When the (21-30) surface of NdPO4 in P6222 (ending in O (out of NdPO6) over O, NdP (out of Nd2P2O2), O, 3 O (out of NdPO6), O, O, Nd2P2O (out of Nd2P2O2) and O, from the bulk band edges) is calculated with r2SCAN meta-GGA (remark: 4f levels left out), the CBM depth below vacuum is 1.83 eV.